First-principles data

crystal & system & theory & center-to-ligand Os-I separation [angstrom] & I-Os-I bond angle [degrees] \\
\hline
gaseous OsI3⁻ & quintet, anion of: osmium triiodide & ωB97X-D3(BJ) & 2.605 & 120 \\